BEEF-vdW predicts that orthorhombic La₂Pd₄Zn₃Hg [C222] has a density of electronic states g(E) within roughly 0.4 eV on either side of the Fermi level of 0.531 states/eV per atom and a ΔE_mix vs. I4/mmm LaPd₂Zn₂ and I4/mmm LaPd₂Hg₂ of 5.578 meV per atom.
DFT-r2SCAN gives Mn replacing Ru (Mn_Ru) (14-fold site) in tetragonal CaNb₂Ru₃ [P4/mmm] (1 in 12) a substitution energy of 0.8 eV.
DFT-HSE06 predicts that orthorhombic CoCuC₈N₁₂ [Cmmm] (remark: not the ground state; doubtful: the run may have ended in a false, metastable or unconverged electronic or spin state) has a largest local magnetic moment (spin contribution) of 0.924 μ_B.
DFT-PBEsol gives Pt replacing Ir (Pt_Ir) in tetragonal RuIr [I4₁/amd] (1 in 16) (remark: doubtful) a substitution energy of 0.1 eV.
DFT-PBEsol gives a (112̄0)-oriented surface of trigonal BaRuPtO₆ [P312] (5.3 Å film) a net magnetization of 0.0 μB per atom.
DFT-HSE06 predicts that a (112̄0)-oriented surface of trigonal Au₃In₃BiSb₂ [P3m1] (4.6 Å film) has a calculated energy gap of 0.0 eV.
DFT-HSE06 gives La replacing Y (La_Y) in cubic Y₃Ni₆Al₂ [Im3̄m] (1 in 12) a substitution energy of 0.6 eV.
DFT-PBEsol gives Cu3Au-type MnPt₃ a density of electronic states g(E) within roughly 0.4 eV on either side of the Fermi level of 0.835 states/eV per atom, a spin polarisation of the electronic states near the Fermi level of 37.20 %, a largest local magnetic moment (spin contribution) of 3.693 μ_B, an E_MAE (easy axis > 0) of 0.000 meV per atom, a MAE per unit volume (positive for easy-axis anisotropy) of 0.000 MJ/m³ and an atomic orbital magnetic moment (most magnetic element) of 0.025 μ_B. As measured, it has an ordered moment of 3.72 μB (for Mn, Mn site, incompletely ordered alloy, polarized neutron diffraction).
SevenNet-l3i5 (machine-learned potential) predicts that a neutral C monovacancy (V_C) (next to 6 Cr) in rhombohedral Ti₂Cr₂C₃N [R3̄m] (32-atom cell, from the pure elements) has a defect formation enthalpy ΔH_f of -1.0 eV.
DFT-HSE06 gives the (110) surface of V4W3Mn [P4/mmm] (6.4 Å film) (remark: doubtful: it includes the strain energy of another functional's geometry) a specific surface energy of 3.5 J/m^2.
DFT (LDA) gives a neutral Zr-on-Al antisite in ScZrTiAl [P4/nmm] (32-atom cell) a density of electronic states g(E) within roughly 0.4 eV on either side of the Fermi level of 1.147 states/eV per atom.
DFT (LDA) predicts that a (112̄0)-oriented surface of rhombohedral Al₄NP₃ [R3m] (7.4 Å film) has a calculated energy gap of 1.5 eV.
DFT-PBEsol gives orthorhombic MnWPtNi [Pmmm] a net magnetization of 0.3 μB per atom.
DFT (LDA) predicts that a neutral interstitial O atom (Oᵢ) in rhombohedral AcGaF₆ [R3̄m] (24-atom cell) has a calculated occupied-unoccupied gap of 1.070 eV.
OFR2 gives tetragonal Y₂CoAl [P4/mmm] a density of electronic states g(E) within roughly 0.2 eV on either side of the Fermi level of 0.508 states/eV per atom, an average electron speed at the Fermi level of 3.919 10⁵ m/s, a spin polarisation of the electronic states near the Fermi level of 4.95 % and a largest local magnetic moment (spin contribution) of 1.337 μ_B.
DFT-r2SCAN gives orthorhombic ZrVCuAgGa₄ [Pmm2] (remark: doubtful: the cells may be in different spin or electronic states, so their differences needn't come from the stated change) a density of electronic states g(E) within roughly 0.4 eV on either side of the Fermi level of 0.579 states/eV per atom and a ΔE_mix vs. P4mm ZrVCu₂Ga₄ and P4mm ZrVAg₂Ga₄ of 34.15 meV per atom.